Simulation summary

RbLaSiTe4 (P21/m) by r²SCAN+rVV10 → calculated least direct gap 1.41 eV, calculated band gap with spin-orbit coupling 1.11 eV
C₁₁H₁₁N₃O₂ (Cc) by HSE → calculated least direct gap 4.07 eV, calculated band gap with spin-orbit coupling 3.96 eV
Cs₂CdSiSe₄ (Fddd) by r²SCAN+rVV10 → calculated least direct gap 2.85 eV
perovskite ZnGeO₃ (Pnma) by HSE → calculated least direct gap 3.97 eV, calculated band gap with spin-orbit coupling 3.97 eV
CrTa₂O₅N (P2₁) by HSE → calculated least direct gap 2.96 eV, calculated band gap with spin-orbit coupling 2.87 eV
Nd₂Mo₄O₁₅ (P1̄) by r²SCAN (remark: 4f levels left out) → calculated least direct gap 2.88 eV
LiCrPO₄ (P2₁/m) by HSE → calculated least direct gap 4.26 eV
La(SO₄)Br (C2/m) by HSE → calculated least direct gap 4.81 eV, calculated band gap with spin-orbit coupling 4.76 eV
Ag₂Al₂SnS₆ (C2/m) by HSE → calculated least direct gap 2.73 eV, calculated band gap with spin-orbit coupling 2.43 eV, calculated least direct gap with spin-orbit coupling 2.73 eV
Ag₂MgSiS₄ (I4̄) by GW (G₀W₀@r²SCAN) → calculated least direct gap 3.44 eV, quasiparticle weight at valence top 0.77, quasiparticle weight at conduction bottom 0.81, calculated band gap with spin-orbit coupling 3.20 eV, calculated least direct gap with spin-orbit coupling 3.43 eV
K₂Li₂CdF₆ (C2/m) by HSE → calculated least direct gap 6.99 eV, calculated band gap with spin-orbit coupling 6.99 eV
Na₂YMoO₄(PO₄) (Ibca) by HSE → calculated least direct gap 5.76 eV, calculated band gap with spin-orbit coupling 5.76 eV